Computed values

| crystal | space group | method | result |
|---|---|---|---|
| Sm3Si6N11 | P4bm, No. 100 | at 0 K, r2SCAN | largest component of the clamped Pockels tensor 1.90 pm/V; maximum clamped electro-optic figure of merit n³r/ε (ε along the field) 1.96 pm/V; largest product of refractive index cubed and clamped Pockels coefficient 21.8 pm/V |
| BaSr3Sb4Se8F4 | P1 | at 0 K, r2SCAN+rVV10 | largest component of the clamped Pockels tensor 30.47 pm/V; largest product of refractive index cubed and clamped Pockels coefficient 849.7 pm/V; maximum clamped electro-optic figure of merit n³r/ε (ε along the field) 52.96 pm/V |
| TbTeF | P2_13, No. 198 | at 0 K, r2SCAN | largest component of the clamped Pockels tensor 6.00 pm/V; maximum clamped n³r/ε (ε along the applied field) 6.19 pm/V; clamped n³r along the optimal direction 102.3 pm/V |
| InPS4 | I-4, No. 82 | at 0 K, r2SCAN | largest component of the clamped Pockels tensor 6.56 pm/V; maximum clamped n³r/ε (ε along the applied field) 9.25 pm/V; clamped n³r along the optimal direction 75.7 pm/V |
| ZnAuPS4 | I-4, No. 82 | at 0 K, r2SCAN+rVV10 | largest component of the clamped Pockels tensor 3.96 pm/V; clamped n³r along the optimal direction 76.2 pm/V; maximum clamped n³r/ε (ε along the applied field) 6.38 pm/V |
| Ag2PS3 | P21/c | at 0 K, the Pockels tensor | largest component of the clamped Pockels tensor 0.00 pm/V; maximum clamped electro-optic figure of merit n³r/ε (ε along the field) 0.00 pm/V; largest product of refractive index cubed and clamped Pockels coefficient 0.00 pm/V |
| AgNbO3 | R3c, No. 161 | at 0 K, r2SCAN | largest component of the clamped Pockels tensor 34.49 pm/V; largest product of refractive index cubed and clamped Pockels coefficient 493.9 pm/V; maximum clamped n³r/ε (ε along the applied field) 12.53 pm/V |
| LaAlN2 | P212121 | at 0 K, PBEsol | largest component of the clamped Pockels tensor 1.40 pm/V; largest product of refractive index cubed and clamped Pockels coefficient 25.9 pm/V; maximum clamped n³r/ε (ε along the applied field) 1.43 pm/V |
| NaSbSeS | Cc, No. 9 | at 0 K, r2SCAN+rVV10 | largest component of the clamped Pockels tensor 26.46 pm/V; largest product of refractive index cubed and clamped Pockels coefficient 546.6 pm/V; maximum clamped electro-optic figure of merit n³r/ε (ε along the field) 40.83 pm/V |
| Ba4In2O7 | Cmcm, No. 63 | at 0 K, the Pockels tensor | largest component of the clamped Pockels tensor 0.00 pm/V; maximum clamped electro-optic figure of merit n³r/ε (ε along the field) 0.00 pm/V; largest product of refractive index cubed and clamped Pockels coefficient 0.00 pm/V |
| NbVO5 | P4, No. 75 | at 0 K, r2SCAN+rVV10 | largest component of the clamped Pockels tensor 14.67 pm/V; largest product of refractive index cubed and clamped Pockels coefficient 142.1 pm/V; maximum clamped electro-optic figure of merit n³r/ε (ε along the field) 14.16 pm/V |
| LiBa2InTe3 | P6_3mc, No. 186 | at 0 K, r2SCAN+rVV10 | largest component of the clamped Pockels tensor 1.52 pm/V; largest product of refractive index cubed and clamped Pockels coefficient 31.1 pm/V; maximum clamped electro-optic figure of merit n³r/ε (ε along the field) 2.22 pm/V |
| P4O6Se | P2_1/c, No. 14 | at 0 K, the Pockels tensor | largest component of the clamped Pockels tensor 0.00 pm/V; maximum clamped electro-optic figure of merit n³r/ε (ε along the field) 0.00 pm/V; largest product of refractive index cubed and clamped Pockels coefficient 0.00 pm/V |
| NbVTe2Cl6O2F8 | Cm, No. 8 | at 0 K, r2SCAN+rVV10 | largest component of the clamped Pockels tensor 15.17 pm/V; largest product of refractive index cubed and clamped Pockels coefficient 85.1 pm/V; maximum clamped electro-optic figure of merit n³r/ε (ε along the field) 11.78 pm/V |
| K2PrSbS4 | P2/c, No. 13 | at 0 K, the Pockels tensor | largest component of the clamped Pockels tensor 0.00 pm/V; maximum clamped electro-optic figure of merit n³r/ε (ε along the field) 0.00 pm/V; largest product of refractive index cubed and clamped Pockels coefficient 0.00 pm/V |
| YCuS2 | P3m1, No. 156 | at 0 K, r2SCAN | largest component of the clamped Pockels tensor 3.94 pm/V; clamped n³r along the optimal direction 83.2 pm/V; maximum clamped n³r/ε (ε along the applied field) 8.02 pm/V |